Relaxed structures from a DFT study of MoF6 adsorbed on Si-terminated tetragonal MoSi2(112) precovered with 7.3 F per nm²

They can include metastable forms and reference structures, such as a clean host or a free molecule. Learned potentials proposed many of the starting structures, and made any amorphous part.

A slab (F9Mo24Si60), relaxed in rev-vdW-DF2 with the first 48 atoms held:
93
Lattice="12.8556 0 0 -3.222 9.6417 0 0 0 25" pbc="T T F"
Si 3.178 3.18 6
Si 9.606 3.18 6
Si -0.039 6.394 6
Si 6.389 6.394 6
Si 3.172 9.608 6
Si 9.6 9.608 6
Si 5.609 2.397 6.673
Si 12.036 2.397 6.673
Si 2.392 5.611 6.673
Si 8.82 5.611 6.673
Si -0.825 8.825 6.673
Si 5.603 8.825 6.673
Mo 1.581 1.583 7.321
Mo 8.009 1.583 7.321
Mo 4.793 4.797 7.321
Mo 11.22 4.797 7.321
Mo 1.576 8.011 7.321
Mo 8.004 8.011 7.321
Si 3.982 0.769 7.968
Si 10.41 0.769 7.968
Si 0.765 3.983 7.968
Si 7.193 3.983 7.968
Si 3.977 7.197 7.968
Si 10.404 7.197 7.968
Si 3.196 3.199 8.641
Si 9.624 3.199 8.641
Si -0.02 6.413 8.641
Si 6.407 6.413 8.641
Si 3.191 9.627 8.641
Si 9.619 9.627 8.641
Mo 5.597 2.385 9.289
Mo 12.024 2.385 9.289
Mo 2.38 5.599 9.289
Mo 8.808 5.599 9.289
Mo -0.836 8.813 9.289
Mo 5.591 8.813 9.289
Si 1.57 1.571 9.937
Si 7.997 1.571 9.937
Si 4.781 4.785 9.937
Si 11.209 4.785 9.937
Si 1.564 7.999 9.937
Si 7.992 7.999 9.937
Si 4 0.787 10.609
Si 10.428 0.787 10.609
Si 0.784 4.001 10.609
Si 7.212 4.001 10.609
Si 3.995 7.215 10.609
Si 10.423 7.215 10.609
Mo 9.616 3.188 11.229
Mo 6.397 6.403 11.23
Mo 3.193 3.191 11.256
Mo -0.031 6.414 11.254
Mo 3.181 9.621 11.255
Mo 9.618 9.617 11.253
Si -0.806 2.408 11.844
Si 2.412 5.613 11.848
Si -0.842 8.809 11.865
Si 5.604 8.847 11.85
Si 5.616 2.401 11.97
Si 8.815 5.601 11.972
Si 8.012 1.578 12.737
Si 4.792 4.797 12.72
Si 11.214 4.792 12.713
Si 1.571 8.013 12.741
Si 8.008 8.001 12.691
Si 1.573 1.589 12.764
Mo 3.986 0.775 13.129
Mo 10.453 0.783 13.112
Mo 0.792 4.008 13.121
Mo 3.987 7.235 13.119
Mo 7.275 4.059 13.23
Mo -2.404 7.246 13.167
Si 9.635 3.118 13.781
Si 3.149 3.258 13.843
Si -0.065 6.376 13.82
Si 6.335 6.391 13.777
Si 3.24 9.586 13.842
Si 9.571 9.617 13.825
Si -0.803 2.475 14.437
Si 2.325 5.784 14.44
Si 5.801 8.745 14.442
Si -0.804 8.95 14.459
Si 5.019 1.824 15.013
F 6.206 2.998 15.114
F 9.523 6.329 15.095
Si 8.366 5.131 15.33
F -0.798 2.452 16.052
F 2.371 5.735 16.056
F 5.732 8.79 16.054
F -0.854 8.874 16.073
F 9.152 4.163 16.359
F 7.379 5.877 16.37
F 4.79 1.591 16.573

A slab (F9Mo24Si60), relaxed in rev-vdW-DF2 with the first 48 atoms held:
93
Lattice="12.8556 0 0 -3.222 9.6417 0 0 0 25" pbc="T T F"
Si 3.178 3.18 6
Si 9.606 3.18 6
Si -0.039 6.394 6
Si 6.389 6.394 6
Si 3.172 9.608 6
Si 9.6 9.608 6
Si 5.609 2.397 6.673
Si 12.036 2.397 6.673
Si 2.392 5.611 6.673
Si 8.82 5.611 6.673
Si -0.825 8.825 6.673
Si 5.603 8.825 6.673
Mo 1.581 1.583 7.321
Mo 8.009 1.583 7.321
Mo 4.793 4.797 7.321
Mo 11.22 4.797 7.321
Mo 1.576 8.011 7.321
Mo 8.004 8.011 7.321
Si 3.982 0.769 7.968
Si 10.41 0.769 7.968
Si 0.765 3.983 7.968
Si 7.193 3.983 7.968
Si 3.977 7.197 7.968
Si 10.404 7.197 7.968
Si 3.196 3.199 8.641
Si 9.624 3.199 8.641
Si -0.02 6.413 8.641
Si 6.407 6.413 8.641
Si 3.191 9.627 8.641
Si 9.619 9.627 8.641
Mo 5.597 2.385 9.289
Mo 12.024 2.385 9.289
Mo 2.38 5.599 9.289
Mo 8.808 5.599 9.289
Mo -0.836 8.813 9.289
Mo 5.591 8.813 9.289
Si 1.57 1.571 9.937
Si 7.997 1.571 9.937
Si 4.781 4.785 9.937
Si 11.209 4.785 9.937
Si 1.564 7.999 9.937
Si 7.992 7.999 9.937
Si 4 0.787 10.609
Si 10.428 0.787 10.609
Si 0.784 4.001 10.609
Si 7.212 4.001 10.609
Si 3.995 7.215 10.609
Si 10.423 7.215 10.609
Mo -0.018 6.409 11.248
Mo 3.184 3.197 11.255
Mo 9.63 3.204 11.29
Mo 6.4 6.399 11.266
Mo 3.175 9.62 11.253
Mo 9.611 9.614 11.265
Si 5.587 2.394 11.857
Si 2.398 5.604 11.86
Si -0.831 8.835 11.866
Si 5.608 8.802 11.863
Si 12.029 2.392 11.978
Si 8.809 5.606 11.98
Si -1.577 4.846 12.529
Si 7.946 1.537 12.644
Si 1.587 1.589 12.686
Si 1.566 7.996 12.743
Si 8.021 8.026 12.68
Si 4.785 4.796 12.764
Mo 4.008 0.783 13.132
Mo 10.393 0.8 13.145
Mo 7.21 3.973 13.147
Mo -2.392 7.234 13.146
Mo 3.978 7.218 13.124
Mo 0.828 4.032 13.153
Si 3.169 3.145 13.83
Si -0.052 6.341 13.814
Si 6.307 6.551 13.837
Si -3.138 9.549 13.828
Si 3.117 9.602 13.846
Si 9.427 3.017 13.893
Si 5.607 2.507 14.476
Si 2.461 5.683 14.459
Si -0.587 8.743 14.475
Si 5.476 9.067 14.49
Si 11.735 1.642 14.981
F -0.114 2.985 15.042
Si 8.043 5.308 14.986
F 9.392 6.307 15.037
F 10.182 3.763 15.194
F 5.566 2.432 16.09
F 2.404 5.62 16.075
F -0.683 8.71 16.09
F 5.479 8.97 16.104
F 11.572 1.396 16.548
F 7.797 5.158 16.554

A slab (F9Mo24Si60), relaxed in rev-vdW-DF2 with the first 48 atoms held:
93
Lattice="12.8556 0 0 -3.222 9.6417 0 0 0 25" pbc="T T F"
Si 3.178 3.18 6
Si 9.606 3.18 6
Si -0.039 6.394 6
Si 6.389 6.394 6
Si 3.172 9.608 6
Si 9.6 9.608 6
Si 5.609 2.397 6.673
Si 12.036 2.397 6.673
Si 2.392 5.611 6.673
Si 8.82 5.611 6.673
Si -0.825 8.825 6.673
Si 5.603 8.825 6.673
Mo 1.581 1.583 7.321
Mo 8.009 1.583 7.321
Mo 4.793 4.797 7.321
Mo 11.22 4.797 7.321
Mo 1.576 8.011 7.321
Mo 8.004 8.011 7.321
Si 3.982 0.769 7.968
Si 10.41 0.769 7.968
Si 0.765 3.983 7.968
Si 7.193 3.983 7.968
Si 3.977 7.197 7.968
Si 10.404 7.197 7.968
Si 3.196 3.199 8.641
Si 9.624 3.199 8.641
Si -0.02 6.413 8.641
Si 6.407 6.413 8.641
Si 3.191 9.627 8.641
Si 9.619 9.627 8.641
Mo 5.597 2.385 9.289
Mo 12.024 2.385 9.289
Mo 2.38 5.599 9.289
Mo 8.808 5.599 9.289
Mo -0.836 8.813 9.289
Mo 5.591 8.813 9.289
Si 1.57 1.571 9.937
Si 7.997 1.571 9.937
Si 4.781 4.785 9.937
Si 11.209 4.785 9.937
Si 1.564 7.999 9.937
Si 7.992 7.999 9.937
Si 4 0.787 10.609
Si 10.428 0.787 10.609
Si 0.784 4.001 10.609
Si 7.212 4.001 10.609
Si 3.995 7.215 10.609
Si 10.423 7.215 10.609
Mo 9.614 3.183 11.222
Mo 6.392 6.401 11.221
Mo 3.204 3.191 11.256
Mo -0.033 6.412 11.265
Mo 3.185 9.629 11.256
Mo 9.615 9.614 11.258
Si -0.798 2.405 11.85
Si 2.395 5.635 11.848
Si 5.615 8.834 11.842
Si 5.612 2.399 11.877
Si 8.808 5.592 11.947
Si -0.833 8.814 11.968
Si 1.576 1.575 12.729
Si 11.23 4.801 12.72
Si 1.578 8.021 12.712
Si 8.001 8.018 12.724
Si 8.008 1.563 12.764
Si 4.792 4.79 12.753
Mo 10.431 0.8 13.115
Mo 0.802 4.014 13.122
Mo 4.011 7.218 13.116
Mo 4.05 0.832 13.159
Mo 7.228 4.014 13.185
Mo 10.411 7.218 13.175
Si 12.782 0.02 13.844
Si 3.16 3.15 13.818
Si 9.618 3.163 13.768
Si 0.058 6.353 13.849
Si 6.378 6.417 13.77
Si 3.186 9.556 13.832
Si 11.988 2.552 14.44
Si 2.589 5.541 14.446
Si 5.707 8.822 14.436
Si 5.762 2.424 14.486
Si -1.15 8.269 14.942
F 9.366 6.158 15.082
F -0.082 9.542 15.093
Si 8.18 4.973 15.352
F 5.696 8.818 16.05
F 5.638 2.329 16.096
F -0.837 2.516 16.054
F 2.529 5.574 16.061
F 8.969 4.012 16.386
F 7.222 5.761 16.389
F -1.412 7.997 16.492

A slab (F9Mo24Si60), relaxed in rev-vdW-DF2 with the first 48 atoms held:
93
Lattice="12.8556 0 0 -3.222 9.6417 0 0 0 25" pbc="T T F"
Si 3.178 3.18 6
Si 9.606 3.18 6
Si -0.039 6.394 6
Si 6.389 6.394 6
Si 3.172 9.608 6
Si 9.6 9.608 6
Si 5.609 2.397 6.673
Si 12.036 2.397 6.673
Si 2.392 5.611 6.673
Si 8.82 5.611 6.673
Si -0.825 8.825 6.673
Si 5.603 8.825 6.673
Mo 1.581 1.583 7.321
Mo 8.009 1.583 7.321
Mo 4.793 4.797 7.321
Mo 11.22 4.797 7.321
Mo 1.576 8.011 7.321
Mo 8.004 8.011 7.321
Si 3.982 0.769 7.968
Si 10.41 0.769 7.968
Si 0.765 3.983 7.968
Si 7.193 3.983 7.968
Si 3.977 7.197 7.968
Si 10.404 7.197 7.968
Si 3.196 3.199 8.641
Si 9.624 3.199 8.641
Si -0.02 6.413 8.641
Si 6.407 6.413 8.641
Si 3.191 9.627 8.641
Si 9.619 9.627 8.641
Mo 5.597 2.385 9.289
Mo 12.024 2.385 9.289
Mo 2.38 5.599 9.289
Mo 8.808 5.599 9.289
Mo -0.836 8.813 9.289
Mo 5.591 8.813 9.289
Si 1.57 1.571 9.937
Si 7.997 1.571 9.937
Si 4.781 4.785 9.937
Si 11.209 4.785 9.937
Si 1.564 7.999 9.937
Si 7.992 7.999 9.937
Si 4 0.787 10.609
Si 10.428 0.787 10.609
Si 0.784 4.001 10.609
Si 7.212 4.001 10.609
Si 3.995 7.215 10.609
Si 10.423 7.215 10.609
Mo 3.204 3.199 11.25
Mo 9.613 3.189 11.212
Mo -0.029 6.407 11.249
Mo 6.392 6.402 11.222
Mo 3.186 9.621 11.26
Mo 9.634 9.636 11.3
Si 2.4 5.62 11.85
Si -0.797 2.387 11.879
Si 5.622 2.406 11.876
Si -0.845 8.827 11.902
Si 5.609 8.832 11.858
Si 8.818 5.607 11.967
Si 1.628 1.625 12.601
Si 11.195 4.799 12.711
Si 7.977 7.974 12.662
Si 7.995 1.551 12.786
Si 4.767 4.774 12.783
Si 1.566 7.987 12.777
Mo 4.028 0.794 13.132
Mo 10.442 0.8 13.124
Mo 0.801 4.021 13.12
Mo 3.995 7.217 13.123
Mo 7.221 4.021 13.18
Mo -2.404 7.256 13.18
Si 9.553 3.171 13.749
Si -0.026 6.322 13.826
Si 6.355 6.407 13.775
Si 3.12 3.106 13.862
Si 3.171 9.562 13.86
Si 9.414 9.471 13.968
Si 2.508 5.597 14.448
Si 5.674 2.461 14.486
Si 11.849 2.751 14.458
Si -0.514 8.703 14.481
Si 5.741 8.806 14.462
F 9.393 6.184 15.104
F 0.505 0.534 15.282
Si 8.195 5.014 15.351
F 5.611 2.384 16.099
F 11.826 2.781 16.066
F 2.468 5.596 16.061
F -0.48 8.608 16.09
F 5.689 8.786 16.073
F 8.961 4.029 16.375
F 7.231 5.802 16.382

A slab (F15Mo25Si60, net moment 1.5 μB), relaxed in rev-vdW-DF2 with the first 48 atoms held:
100
Lattice="12.8556 0 0 -3.222 9.6417 0 0 0 27.5" pbc="T T F"
Si 3.178 3.18 6
Si 9.606 3.18 6
Si -0.039 6.394 6
Si 6.389 6.394 6
Si 3.172 9.608 6
Si 9.6 9.608 6
Si 5.609 2.397 6.673
Si 12.036 2.397 6.673
Si 2.392 5.611 6.673
Si 8.82 5.611 6.673
Si -0.825 8.825 6.673
Si 5.603 8.825 6.673
Mo 1.581 1.583 7.321
Mo 8.009 1.583 7.321
Mo 4.793 4.797 7.321
Mo 11.22 4.797 7.321
Mo 1.576 8.011 7.321
Mo 8.004 8.011 7.321
Si 3.982 0.769 7.968
Si 10.41 0.769 7.968
Si 0.765 3.983 7.968
Si 7.193 3.983 7.968
Si 3.977 7.197 7.968
Si 10.404 7.197 7.968
Si 3.196 3.199 8.641
Si 9.624 3.199 8.641
Si -0.02 6.413 8.641
Si 6.407 6.413 8.641
Si 3.191 9.627 8.641
Si 9.619 9.627 8.641
Mo 5.597 2.385 9.289
Mo 12.024 2.385 9.289
Mo 2.38 5.599 9.289
Mo 8.808 5.599 9.289
Mo -0.836 8.813 9.289
Mo 5.591 8.813 9.289
Si 1.57 1.571 9.937
Si 7.997 1.571 9.937
Si 4.781 4.785 9.937
Si 11.209 4.785 9.937
Si 1.564 7.999 9.937
Si 7.992 7.999 9.937
Si 4 0.787 10.609
Si 10.428 0.787 10.609
Si 0.784 4.001 10.609
Si 7.212 4.001 10.609
Si 3.995 7.215 10.609
Si 10.423 7.215 10.609
Mo 9.596 3.183 11.221
Mo -0.029 6.395 11.245
Mo 6.413 6.404 11.243
Mo 9.595 9.6 11.234
Mo 3.202 3.206 11.302
Mo 3.18 9.619 11.267
Si 2.392 5.595 11.873
Si 8.808 5.604 11.86
Si -0.835 8.814 11.938
Si 5.619 8.846 11.864
Si 5.606 2.382 11.982
Si 12.025 2.402 11.964
Si 1.552 1.567 12.649
Si 4.833 4.844 12.569
Si 8.006 1.594 12.691
Si 11.22 4.764 12.721
Si 1.561 8.023 12.708
Si 8.017 7.998 12.733
Mo 7.247 4.041 13.144
Mo 4.017 7.223 13.107
Mo 10.422 7.191 13.121
Mo 4.007 0.816 13.173
Mo 10.44 0.798 13.199
Mo 0.813 4.046 13.17
Si 12.826 0.057 13.777
Si 9.606 3.166 13.757
Si 6.366 6.331 13.817
Si -0.083 6.438 13.804
Si 3.305 9.539 13.838
Si 3.009 3.058 13.92
Si 2.232 5.973 14.406
Si 9.066 5.533 14.463
Si 5.814 8.696 14.451
Si 5.432 1.747 14.935
Si -1.557 8.44 14.995
F 6.402 3.097 15.072
F -0.238 9.467 15.072
F -0.272 2.953 15.159
F 3.724 3.669 15.299
Si 11.375 1.799 15.382
F 8.944 5.509 16.071
F 2.387 6.044 16.078
F 5.531 8.524 16.114
F 10.374 2.611 16.368
F 12.068 0.823 16.468
F 5.167 1.473 16.48
F 5.143 5.872 16.615
F -1.779 8.215 16.555
F 2.922 8.541 16.857
Mo 4.057 7.171 17.374
F 3.08 6.222 18.621
F 5.134 7.942 18.659

A slab (F15Mo25Si60, net moment 1.6 μB), relaxed in rev-vdW-DF2 with the first 48 atoms held:
100
Lattice="12.8556 0 0 -3.222 9.6417 0 0 0 27.5" pbc="T T F"
Si 3.178 3.18 6
Si 9.606 3.18 6
Si -0.039 6.394 6
Si 6.389 6.394 6
Si 3.172 9.608 6
Si 9.6 9.608 6
Si 5.609 2.397 6.673
Si 12.036 2.397 6.673
Si 2.392 5.611 6.673
Si 8.82 5.611 6.673
Si -0.825 8.825 6.673
Si 5.603 8.825 6.673
Mo 1.581 1.583 7.321
Mo 8.009 1.583 7.321
Mo 4.793 4.797 7.321
Mo 11.22 4.797 7.321
Mo 1.576 8.011 7.321
Mo 8.004 8.011 7.321
Si 3.982 0.769 7.968
Si 10.41 0.769 7.968
Si 0.765 3.983 7.968
Si 7.193 3.983 7.968
Si 3.977 7.197 7.968
Si 10.404 7.197 7.968
Si 3.196 3.199 8.641
Si 9.624 3.199 8.641
Si -0.02 6.413 8.641
Si 6.407 6.413 8.641
Si 3.191 9.627 8.641
Si 9.619 9.627 8.641
Mo 5.597 2.385 9.289
Mo 12.024 2.385 9.289
Mo 2.38 5.599 9.289
Mo 8.808 5.599 9.289
Mo -0.836 8.813 9.289
Mo 5.591 8.813 9.289
Si 1.57 1.571 9.937
Si 7.997 1.571 9.937
Si 4.781 4.785 9.937
Si 11.209 4.785 9.937
Si 1.564 7.999 9.937
Si 7.992 7.999 9.937
Si 4 0.787 10.609
Si 10.428 0.787 10.609
Si 0.784 4.001 10.609
Si 7.212 4.001 10.609
Si 3.995 7.215 10.609
Si 10.423 7.215 10.609
Mo 9.607 3.18 11.209
Mo -0.022 6.408 11.245
Mo 3.185 3.195 11.257
Mo 6.405 6.395 11.274
Mo 3.177 9.627 11.257
Mo 9.598 9.609 11.274
Si 5.574 2.384 11.87
Si 2.394 5.612 11.855
Si 5.616 8.805 11.859
Si 11.972 2.425 11.997
Si 8.817 5.551 11.998
Si -0.832 8.83 11.96
Si 8.005 1.593 12.473
Si -1.584 4.837 12.518
Si 1.578 1.587 12.651
Si 8.034 8.028 12.668
Si 4.786 4.799 12.761
Si 1.561 8.014 12.752
Mo 0.819 4.037 13.14
Mo 3.988 7.207 13.111
Mo 4.031 0.824 13.156
Mo 10.384 0.813 13.211
Mo 7.213 3.95 13.188
Mo -2.389 7.206 13.156
Si 12.78 0.044 13.829
Si 3.126 3.193 13.808
Si -0.041 6.377 13.805
Si 6.302 6.545 13.81
Si 3.144 9.625 13.823
Si 8.868 2.562 14.512
Si 5.476 2.657 14.49
Si 2.371 5.776 14.455
Si 5.461 8.988 14.454
Si 8.01 5.376 14.945
Si -1.463 8.613 14.939
F -0.054 3.047 15.04
Si 11.44 2.061 15.062
F 9.478 6.156 15.061
F -0.126 9.598 15.103
F 10.416 3.485 15.36
F 8.401 2.1 15.997
F 5.403 2.56 16.102
F 2.321 5.704 16.07
F 5.508 8.712 16.129
F 7.651 5.43 16.547
F -1.716 8.294 16.483
F 11.533 1.534 16.566
F 8.048 8.105 16.787
F 5.173 6.27 17.217
Mo 6.574 7.388 17.661
F 5.898 8.706 18.756
F 7.38 6.471 19.055

A slab (F15Mo25Si60, net moment 1.5 μB), relaxed in rev-vdW-DF2 with the first 48 atoms held:
100
Lattice="12.8556 0 0 -3.222 9.6417 0 0 0 27.5" pbc="T T F"
Si 3.178 3.18 6
Si 9.606 3.18 6
Si -0.039 6.394 6
Si 6.389 6.394 6
Si 3.172 9.608 6
Si 9.6 9.608 6
Si 5.609 2.397 6.673
Si 12.036 2.397 6.673
Si 2.392 5.611 6.673
Si 8.82 5.611 6.673
Si -0.825 8.825 6.673
Si 5.603 8.825 6.673
Mo 1.581 1.583 7.321
Mo 8.009 1.583 7.321
Mo 4.793 4.797 7.321
Mo 11.22 4.797 7.321
Mo 1.576 8.011 7.321
Mo 8.004 8.011 7.321
Si 3.982 0.769 7.968
Si 10.41 0.769 7.968
Si 0.765 3.983 7.968
Si 7.193 3.983 7.968
Si 3.977 7.197 7.968
Si 10.404 7.197 7.968
Si 3.196 3.199 8.641
Si 9.624 3.199 8.641
Si -0.02 6.413 8.641
Si 6.407 6.413 8.641
Si 3.191 9.627 8.641
Si 9.619 9.627 8.641
Mo 5.597 2.385 9.289
Mo 12.024 2.385 9.289
Mo 2.38 5.599 9.289
Mo 8.808 5.599 9.289
Mo -0.836 8.813 9.289
Mo 5.591 8.813 9.289
Si 1.57 1.571 9.937
Si 7.997 1.571 9.937
Si 4.781 4.785 9.937
Si 11.209 4.785 9.937
Si 1.564 7.999 9.937
Si 7.992 7.999 9.937
Si 4 0.787 10.609
Si 10.428 0.787 10.609
Si 0.784 4.001 10.609
Si 7.212 4.001 10.609
Si 3.995 7.215 10.609
Si 10.423 7.215 10.609
Mo 9.605 3.179 11.228
Mo 6.413 6.394 11.245
Mo 3.201 3.208 11.306
Mo -0.031 6.418 11.254
Mo 3.174 9.62 11.264
Mo 9.606 9.611 11.252
Si 11.962 2.429 11.907
Si 2.411 5.592 11.861
Si -0.836 8.8 11.865
Si 5.61 8.822 11.86
Si 5.585 2.392 11.987
Si 8.843 5.548 12.015
Si 7.985 1.578 12.524
Si 1.521 1.538 12.632
Si -1.598 4.829 12.556
Si 4.85 4.828 12.57
Si 8.014 7.999 12.632
Si 1.557 8.015 12.747
Mo 0.792 4.011 13.142
Mo 3.994 7.213 13.112
Mo 3.958 0.786 13.155
Mo 10.442 0.772 13.164
Mo 7.292 4.004 13.248
Mo -2.41 7.261 13.156
Si 6.322 6.308 13.814
Si -0.137 6.367 13.835
Si 3.298 9.546 13.841
Si 9.6 9.577 13.829
Si 2.949 3.016 13.957
Si 2.204 5.944 14.387
Si 5.9 8.61 14.45
Si -0.518 2.257 14.477
Si 9.087 2.366 14.468
Si -0.78 8.942 14.494
Si 5.209 1.634 15.026
F 6.173 2.998 15.062
Si 8.667 5.033 15.11
F 9.393 6.549 15.057
F 3.661 3.668 15.312
F 10.107 4.265 15.458
F 8.626 2.076 15.993
F -0.637 2.261 16.088
F 2.378 6.039 16.055
F 5.567 8.482 16.105
F -0.858 8.819 16.104
F 7.967 5.113 16.541
F 5.037 1.408 16.588
F 5.101 5.832 16.605
F 2.939 8.539 16.826
Mo 4.051 7.158 17.361
F 3.047 6.235 18.606
F 5.14 7.911 18.645

A slab (F15Mo25Si60, net moment 1.3 μB), relaxed in rev-vdW-DF2 with the first 48 atoms held:
100
Lattice="12.8556 0 0 -3.222 9.6417 0 0 0 27.5" pbc="T T F"
Si 3.178 3.18 6
Si 9.606 3.18 6
Si -0.039 6.394 6
Si 6.389 6.394 6
Si 3.172 9.608 6
Si 9.6 9.608 6
Si 5.609 2.397 6.673
Si 12.036 2.397 6.673
Si 2.392 5.611 6.673
Si 8.82 5.611 6.673
Si -0.825 8.825 6.673
Si 5.603 8.825 6.673
Mo 1.581 1.583 7.321
Mo 8.009 1.583 7.321
Mo 4.793 4.797 7.321
Mo 11.22 4.797 7.321
Mo 1.576 8.011 7.321
Mo 8.004 8.011 7.321
Si 3.982 0.769 7.968
Si 10.41 0.769 7.968
Si 0.765 3.983 7.968
Si 7.193 3.983 7.968
Si 3.977 7.197 7.968
Si 10.404 7.197 7.968
Si 3.196 3.199 8.641
Si 9.624 3.199 8.641
Si -0.02 6.413 8.641
Si 6.407 6.413 8.641
Si 3.191 9.627 8.641
Si 9.619 9.627 8.641
Mo 5.597 2.385 9.289
Mo 12.024 2.385 9.289
Mo 2.38 5.599 9.289
Mo 8.808 5.599 9.289
Mo -0.836 8.813 9.289
Mo 5.591 8.813 9.289
Si 1.57 1.571 9.937
Si 7.997 1.571 9.937
Si 4.781 4.785 9.937
Si 11.209 4.785 9.937
Si 1.564 7.999 9.937
Si 7.992 7.999 9.937
Si 4 0.787 10.609
Si 10.428 0.787 10.609
Si 0.784 4.001 10.609
Si 7.212 4.001 10.609
Si 3.995 7.215 10.609
Si 10.423 7.215 10.609
Mo 3.184 3.19 11.247
Mo 9.606 3.183 11.209
Mo -0.017 6.417 11.247
Mo 3.184 9.617 11.247
Mo 6.411 6.398 11.251
Mo 9.603 9.624 11.269
Si 2.419 5.584 11.844
Si 5.579 2.411 11.872
Si -0.831 8.846 11.866
Si 5.598 8.792 11.87
Si 11.981 2.414 11.999
Si 8.845 5.55 12.012
Si 7.993 1.569 12.459
Si -1.584 4.844 12.52
Si 1.603 1.625 12.687
Si 1.571 8.007 12.746
Si 8.008 8.019 12.677
Si 4.736 4.715 12.893
Mo 4.015 0.793 13.125
Mo 3.989 7.2 13.127
Mo -2.394 7.255 13.149
Mo 10.38 0.796 13.175
Mo 7.24 3.968 13.216
Mo 0.822 4.051 13.152
Si 6.351 6.341 13.806
Si -0.074 6.367 13.8
Si -3.128 9.59 13.817
Si 3.182 9.567 13.829
Si 3.097 3.075 14.062
Si 2.383 5.736 14.383
Si 5.619 2.424 14.484
Si 8.889 2.368 14.497
Si 5.825 8.673 14.489
Si -0.595 8.792 14.482
Si 11.741 1.674 14.977
F -0.216 3.088 15.021
F 9.403 6.472 15.018
Si 8.552 5.013 15.082
F 9.968 4.152 15.428
F 2.804 2.854 15.833
F 8.536 2 16.027
F 5.609 2.271 16.092
F 2.242 5.766 16.092
F 5.741 8.644 16.099
F -0.691 8.733 16.095
F 11.626 1.421 16.546
F 7.911 5.155 16.536
F 4.481 4.722 16.687
F 1.113 3.925 17.535
Mo 2.933 4.174 17.538
F 3.521 2.784 18.588
F 3.001 5.392 18.934

A slab (F15Mo25Si60), relaxed in rev-vdW-DF2 with the first 48 atoms held:
100
Lattice="12.8556 0 0 -3.222 9.6417 0 0 0 27.5" pbc="T T F"
Si 3.178 3.18 6
Si 9.606 3.18 6
Si -0.039 6.394 6
Si 6.389 6.394 6
Si 3.172 9.608 6
Si 9.6 9.608 6
Si 5.609 2.397 6.673
Si 12.036 2.397 6.673
Si 2.392 5.611 6.673
Si 8.82 5.611 6.673
Si -0.825 8.825 6.673
Si 5.603 8.825 6.673
Mo 1.581 1.583 7.321
Mo 8.009 1.583 7.321
Mo 4.793 4.797 7.321
Mo 11.22 4.797 7.321
Mo 1.576 8.011 7.321
Mo 8.004 8.011 7.321
Si 3.982 0.769 7.968
Si 10.41 0.769 7.968
Si 0.765 3.983 7.968
Si 7.193 3.983 7.968
Si 3.977 7.197 7.968
Si 10.404 7.197 7.968
Si 3.196 3.199 8.641
Si 9.624 3.199 8.641
Si -0.02 6.413 8.641
Si 6.407 6.413 8.641
Si 3.191 9.627 8.641
Si 9.619 9.627 8.641
Mo 5.597 2.385 9.289
Mo 12.024 2.385 9.289
Mo 2.38 5.599 9.289
Mo 8.808 5.599 9.289
Mo -0.836 8.813 9.289
Mo 5.591 8.813 9.289
Si 1.57 1.571 9.937
Si 7.997 1.571 9.937
Si 4.781 4.785 9.937
Si 11.209 4.785 9.937
Si 1.564 7.999 9.937
Si 7.992 7.999 9.937
Si 4 0.787 10.609
Si 10.428 0.787 10.609
Si 0.784 4.001 10.609
Si 7.212 4.001 10.609
Si 3.995 7.215 10.609
Si 10.423 7.215 10.609
Mo -0.017 6.409 11.246
Mo 3.183 3.197 11.254
Mo 9.631 3.204 11.286
Mo 6.399 6.399 11.266
Mo 3.175 9.619 11.251
Mo 9.611 9.614 11.27
Si 5.586 2.394 11.856
Si 2.398 5.605 11.86
Si -0.832 8.836 11.867
Si 5.608 8.801 11.865
Si 12.03 2.391 11.977
Si 8.808 5.607 11.976
Si -1.575 4.846 12.525
Si 7.945 1.535 12.643
Si 1.585 1.583 12.692
Si 1.566 7.995 12.745
Si 8.021 8.028 12.689
Si 4.786 4.797 12.765
Mo 4.01 0.783 13.13
Mo 10.393 0.802 13.144
Mo 7.209 3.973 13.142
Mo -2.392 7.233 13.148
Mo 3.979 7.218 13.125
Mo 0.829 4.032 13.151
Si 3.169 3.142 13.828
Si -0.054 6.335 13.812
Si 6.312 6.553 13.843
Si 3.118 9.6 13.844
Si 9.425 3.019 13.885
Si -3.148 9.547 13.855
Si 5.612 2.503 14.476
Si 2.466 5.678 14.461
Si -0.575 8.736 14.475
Si 5.481 9.07 14.499
Si 11.711 1.676 14.982
F -0.1 2.994 15.022
Si 8.058 5.299 14.979
F 9.419 6.277 15.003
F 10.202 3.77 15.169
F 5.572 2.428 16.088
F 2.408 5.616 16.074
F -0.613 8.685 16.087
F 5.444 8.991 16.11
F 11.477 1.529 16.546
F 7.831 5.12 16.542
F 8.332 8.269 16.629
F 10.205 6.927 17.823
F -2.657 9.551 17.917
Mo 9.001 8.219 18.386
F 7.775 6.906 18.809
F 7.775 9.498 18.894
F 9.711 8.157 20.084
